Calculated properties

The band of the twist of CH2 bonded to C and Ga (mixed with the rock of CH3 bonded to C; the lower in wavenumber of 2 such; one mode per cell) at the reacting site after the step O-H* + GaEt3 → O-GaEt2* + C2H6 on hydroxylated monoclinic HfO2(-111), with 2.3 terminal OH and 2.3 bridging OH per nm² (1.3 nm² cell) was studied in r2SCAN+rVV10 (remark: not checked against measurements; the product may have lower forms), where its per-cell infrared absorption intensity for light polarized normal to the surface equals 0.3 km/mol.
Within r2SCAN+rVV10, an adsorbed antimony cluster of 4 atoms on single-layer MoSe2 (lowest flat-lying form) is found to have a closest Sb···Sb contact within the cluster of 2.77 Å, a d_min(Se_surf) of 3.62 Å, an overall charge state of the cluster from Bader charge analysis of 0.12 e, a Hirshfeld net spin population N↑ − N↓ of the cluster of 0.0 Bohr magnetons and a cluster–support adhesion energy, E_adh (gas-phase cluster fixed in the adsorbed geometry as reference, positive for binding) of 0.73 eV.
Within r2SCAN+rVV10, the etch step (*O)2SiF2 + Cl(g) → (*O)SiClF2 + *O• (Cl• breaking the Si-O back bond, from the Si side; once the site has reacted with 1 HF) on low-cristobalite SiO2(101) with 4.9 F per nm² (1.63 nm² cell) is found to have a bond distance of the new Si–Cl bond in the final state of 2.01 Å.
The etch step (*Ge)2(*GeCl)SiCl + Cl2(g) → (*Ge)2SiCl2 + *GeCl2 (Cl2 breaking the Si-Ge dimer bond) on Cl-terminated Si0.5Ge0.5(100)-(2×1) with one Cl per dimer atom (at the Si that starts bonded to Cl at 2.04, Ge at 2.38, Ge at 2.39 and Ge at 2.46 Å, whose 2.46 Å bond breaks, 1.22 nm² cell) was studied in HSE06-D3(BJ)//r2SCAN+rVV10 (remark: not checked against measurements; one random arrangement of the alloy), where its pre-reaction adsorption energy (negative = favorable) equals -0.21 eV and its energy change on forming the product from the separated reactants equals -1.57 eV.
The Hf_Al–H_i center in θ-aluminum oxide [C2/m] (charge -1, spin 1/2, on the Al site with 6 O at a mean 1.93 Å, about Cs symmetry, nucleus: Al with 6 O at 1.86 to 2.06 Å, 3.13 Å from the atom with the most spin, mean of 2 alike) was studied in PBEsol on HSE06 geometries, where its ²⁷Al nuclear quadrupole coupling constant (NQCC) equals 4.96 MHz and its spin density integrated over the atom's Voronoi cell equals 0.005 electrons.
Within HSE, Re on Bi's site in rhombohedral Bi2Te3 [R-3m] (remark: this method missed its lab check on levels) is found to have a ZPL position for hole capture by a center of charge 0 of 0.69 eV, a reorganisation energy λ for hole capture by a centre of charge 0 of 0.08 eV, a free-to-bound emission peak (radiative hole capture, initial q = 0) of 0.61 eV and an emission FWHM at room temperature for hole capture in charge state 0 of 0.15 eV.
An O atom (of a hydroxyl; neighbours Ga at 1.93 Å (which has 4 O), In at 2.33 Å (6 O), In at 2.60 Å (6 O); H at 0.973 Å; 0.97 Å from the defect) at interstitial H (charge +1; as a hydroxyl; nearest metals Ga at 2.4 Å, Zn at 2.7 Å, In at 2.7 Å, Ga at 2.8 Å and In at 3.2 Å) in amorphous indium gallium zinc oxide with an atomic ratio of In:Ga:Zn = 3:2:1 (1 eV broadening, energy scale calibrated to ZnO's measured peak) was studied in LAK with a full core hole on r2SCAN geometries (remark: not checked against measurements; a learned potential made the glass), where its O K-edge absorption intensity at the top of peak 1 of 4 (as a cross section) equals 1.49 Mb, its O K-edge absorption cross section at the 2nd of 4 peaks equals 1.13 Mb, its O K-edge absorption cross section at the 3rd of 4 peaks equals 0.34 Mb and its O K-edge NEXAFS peak height (absolute cross section, 4th of 4 peaks) equals 0.37 Mb.
A Ga atom (bonded to 6 O; to 5 O without the defect; 2.66 Å from the defect) at interstitial H (charge -1; as a hydroxyl; nearest metals Ga at 2.7 Å, Ga at 2.7 Å, In at 2.8 Å, In at 2.8 Å and Ga at 3.2 Å) in amorphous In-Ga-O with In:Ga = 3:1 was studied in LAK on r2SCAN geometries (remark: such values missed their lab check; a learned potential made the glass; metals trap two of the electrons, and in HSE06 such forms are almost never as stable as charge +1; includes a lasting rearrangement of the glass), where its ⁷¹Ga quadrupolar coupling constant C_Q equals -23.0 MHz.
Within HSE06 (partly with r2SCAN force constants) + T-matrix and Boltzmann transport, the Fe_Ga defect in monoclinic gallium(III) oxide (octahedral Ga site, charge +1, 2 unpaired electrons, no free-carrier scattering, 1e20 defects/cm³) (remark: the same calculation in r2SCAN missed its lab check on dopants that give free carriers; the defect's scattering is probably a little low; leaves out scattering by the defect's spin or reorientation; the change in the bonds probably reaches beyond the atoms calculated; the longest shear waves are probably too slow) is found to have a mean defect scattering rate of 1 THz phonons of 0.072 ns⁻¹.
Within BEEF-vdW on rev-vdW-DF2 geometries, an ordered monolayer of the sulfonic acid C8H18O3S (R-SO3H → RSO3* + ½ H2, R = octyl) on unfunctionalized TiN(100) (4.48 molecules per nm², 2 per cell) (remark: not checked against measurements) is found to have an energy change per molecule on reaction of the gas with the uncoated surface (negative if energy is released) of -2.75 eV and a work function of the unfunctionalized surface of 3.14 eV.
The Co_Pb defect in orthorhombic PZO (on the 4g site with 4 O neighbours at a mean 2.50 Å) was studied in r²SCAN, where its Co–O nearest-neighbour bond length for charge 0 equals 1.86 Å, its Co off-site displacement, q = 0 equals 1.38 Å, its Co–O nearest-neighbour bond length for charge -1 equals 1.92 Å, its Co off-site displacement, q = -1 equals 1.37 Å, its Co–O nearest-neighbour bond length for charge -2 equals 1.95 Å and its Co off-site displacement, q = -2 equals 1.49 Å.
(Be, Ti)-codoped AlN in the rocksalt structure (12.5% and 12.5% of cation sites, respectively) (stress-free, one quasi-random Al36Be6Ti6N48 cell) was studied in r2SCAN+rVV10 (remark: the same calculation in HSE06 missed its lab check), where its computed bandgap energy (counting any defect levels) equals 1.6 eV.
The recoil ejection of O from the surface of reconstructed bare monoclinic ZrO2(001) (kick along the outward normal to the O atom, which has 2 O-Zr bonds to the surface and is outermost, 1.07 nm² cell at 0 K, one trajectory after a recoil of 10.22 eV) was studied in r2SCAN molecular dynamics, where its O height change z(4.99 fs) − z(0) equals 0.54 Å, its O height change z(10.82 fs) − z(0) equals 1.07 Å, its O height change z(16.99 fs) − z(0) equals 1.50 Å, its O height change z(26.04 fs) − z(0) equals 2.03 Å, its O height change z(37.22 fs) − z(0) equals 2.55 Å and its O height change z(50.97 fs) − z(0) equals 3.07 Å.
Within r²SCAN, an O atom (bonded to 5 Zn; 3.63 Å from the defect) at interstitial H (charge +1; as a hydroxyl; nearest metals Zn at 2.3 Å, Zn at 2.4 Å, Zn at 2.6 Å, Zn at 2.7 Å and Zn at 2.8 Å) in amorphous In-Zn-O with In:Zn = 1:5 (remark: not checked against measurements; a learned potential made the glass; includes a lasting rearrangement of the glass; without the cell's charged background, about 0.2 eV higher per unit of positive charge; with the core hole its sign may differ) is found to have an initial-state O 1s core-level shift (CLS) from the mean O binding energy in the defect-free film of 0.14 eV and a defect-induced initial-state shift in the O 1s binding energy of the same atom of -0.02 eV.
Within BEEF-vdW on rev-vdW-DF2 geometries, an ordered monolayer of the phosphonic acid C6H2F5O3P (R-PO(OH)2 → RPO3H* + ½ H2, R = pentafluorophenyl) on unfunctionalized RuAl(110) (2.66 molecules per nm², 1 per cell) (remark: not checked against measurements; r2SCAN+rVV10's magnetism here may be an artefact) is found to have an energy change per molecule on reaction of the gas with the uncoated surface (negative if energy is released) of -1.73 eV and a work function of the unfunctionalized surface of 4.91 eV.
CF4/Si(111):Cl, with each top-layer Si bonded to a single Cl (coverage 0.87 per nm², intact) was studied in HSE06-D3//r2SCAN+rVV10 (remark: not checked against measurements), where its adsorption energy (negative if bound) equals -0.11 eV.